r2SCAN run on SiO2 (space group P3121), α-quartz structure, in compression along [2-1-10], other stresses relaxed finished: separation of the silicon–oxygen neighbours most extended by the load at 20% applied compressive strain = 1.654 angstrom